Q: What does MACE-MPA-0 (machine-learned potential) give for tetragonal calcium platinum silicide (CaPtSi) in P4/nmm?
A: The Voigt–Reuss–Hill shear modulus is 26.27 GPa, the Hill-averaged Young's modulus is 70.35 GPa, the elastic constant C11 is 121.5 GPa, the elastic constant C12 is 18.62 GPa, the elastic constant C13 is 67.81 GPa and the elastic constant C33 is 128.7 GPa.

Task: estimate the r2SCAN meta-GGA result for GaAl3PSb3 in Pm.
Answer: Voigt–Reuss–Hill shear modulus 36.79 GPa, Hill-averaged Young's modulus 92.06 GPa, Poisson's ratio νH in the Hill approximation 0.251, Vickers hardness (empirical model) 5.556 GPa and speed of sound (longitudinal, polycrystalline) 5.119 km s⁻¹

Q: What does GGA-PBEsol give for trigonal GaBP2 in P3m1?
A: The Voigt–Reuss–Hill shear modulus is 81.76 GPa, the Hill-averaged Young's modulus is 197.1 GPa, the elastic constant C11 is 218.0 GPa, the elastic constant C12 is 51.93 GPa and the elastic constant C13 is 40.64 GPa.

Task: estimate the DFT-LDA result for tetragonal cadmium mercury sulfide (CdHg2S3) in I-4m2.
Answer: Voigt–Reuss–Hill shear modulus 16.75 GPa, Hill-averaged Young's modulus 46.42 GPa, elastic constant C11 96.46 GPa, elastic constant C12 45.02 GPa, elastic constant C13 61.43 GPa and elastic constant C33 78.86 GPa

Task: estimate the PET-OMat-S (machine-learned potential) result for La4Ni3PtZn2 in Cm.
Answer: Voigt–Reuss–Hill shear modulus 19.40 GPa, Hill-averaged Young's modulus 53.55 GPa, highest Γ-point phonon frequency of the simulation cell 173.8 cm^-1, ΔH_mix relative to La2Ni2Zn (Immm) and La2Pt2Zn (Immm) -1.950 meV/atom, Poisson's ratio νH in the Hill approximation 0.380 and speed of sound (longitudinal, polycrystalline) 3.486 km s⁻¹

Task: estimate the GGA-PBEsol result for hexagonal Zr4C2SbS in P-6m2.
Answer: Voigt–Reuss–Hill shear modulus 84.51 GPa, Hill-averaged Young's modulus 215.9 GPa, elastic constant C11 241.1 GPa, elastic constant C12 121.7 GPa, elastic constant C13 113.4 GPa and elastic constant C33 277.4 GPa

Task: estimate the PET-MAD-S 1.6+D3(BJ) (machine-learned potential) result for monoclinic ordered BeBr1.5I0.5 in Cm.
Answer: Voigt–Reuss–Hill shear modulus 6.47 GPa, Hill-averaged Young's modulus 16.09 GPa and Poisson's ratio νH in the Hill approximation 0.243

Task: estimate the PET-OMat-S (machine-learned potential) result for YNi3Al2 in Cmmm.
Answer: Voigt–Reuss–Hill shear modulus 64.26 GPa, Hill-averaged Young's modulus 164.0 GPa, Poisson's ratio νH in the Hill approximation 0.276, speed of sound (longitudinal, polycrystalline) 5.930 km s⁻¹, isotropic aggregate VS 3.298 km s⁻¹ and θD^el 444.0 K

Task: estimate the PET-OMat-S (machine-learned potential) result for rhombohedral lanthanum cobalt germanide (La2Co3Ge) in R-3m.
Answer: Voigt–Reuss–Hill shear modulus 26.01 GPa, Hill-averaged Young's modulus 71.63 GPa, elastic constant C11 154.7 GPa, elastic constant C12 56.96 GPa, elastic constant C13 71.90 GPa and elastic constant C33 167.4 GPa

Task: estimate the PET-OMAD-S (machine-learned potential) result for orthorhombic In3AuCu2Pd3Hf3 in Imm2.
Answer: Voigt–Reuss–Hill shear modulus 36.38 GPa, Hill-averaged Young's modulus 100.4 GPa, highest Γ-point phonon frequency of the simulation cell 173.8 cm^-1, ΔH_mix relative to HfPdCuIn (F-43m) and HfPdAuIn (F-43m) 5.652 meV/atom, Poisson's ratio νH in the Hill approximation 0.380 and speed of sound (longitudinal, polycrystalline) 3.898 km s⁻¹

Task: estimate the PET-MAD-S 1.6 (machine-learned potential) result for tetragonal Pt-Pd-Ga compound PtPd2Ga in P4/mmm.
Answer: Voigt–Reuss–Hill shear modulus 54.01 GPa, Hill-averaged Young's modulus 146.8 GPa, elastic constant C11 210.8 GPa, elastic constant C12 173.9 GPa, elastic constant C13 138.6 GPa and elastic constant C33 235.3 GPa

Task: estimate the GFN1-xTB (tight binding) result for Ti7NbC4 in R3m.
Answer: Voigt–Reuss–Hill shear modulus 89.00 GPa, Hill-averaged Young's modulus 232.4 GPa, elastic constant C11 315.0 GPa, elastic constant C12 143.1 GPa, elastic constant C13 134.3 GPa and elastic constant C33 339.9 GPa